## reaction dmbd* + O* → CH3C(CH)C(CH2)CH3* + OH* on Ru(0001), dmbd: 2,3-dimethylbutadiene
harmonic transition-state theory on RPBE//rev-vdW-DF2 results
log10 of the forward rate coefficient in s⁻¹ per surface site at 200 °C, for unit coverages of the reactants: 0.2
log10 of the forward rate coefficient in s⁻¹ per surface site at 300 °C, for unit coverages of the reactants: 2.6
log10 of the forward rate coefficient in s⁻¹ per surface site at 400 °C, for unit coverages of the reactants: 4.2
log10 of the backward rate constant in site⁻¹ s⁻¹ at 300 °C and unit coverages: 4.3

## the reaction CH3C(C)N* → CH3CC* + N* on Mo(321)
harmonic transition-state theory on RPBE//rev-vdW-DF2 results
log10 of the forward rate constant in s⁻¹ at 200 °C: 1.7
log10 of the forward rate constant in s⁻¹ at 300 °C: 3.6
log10 of the forward rate constant in s⁻¹ at 400 °C: 5.0
log10 of the backward rate constant in site⁻¹ s⁻¹ at 300 °C and unit coverages: -2.6